First-principles data

compound	system	method	remark	result
SnGeSSe	ultrathin sheet	DFT-PBEsol	doubtful	ionisation energy 4.72 eV
PbS	ultrathin sheet	DFT-PBE	-	CBM depth below vacuum 2.84 eV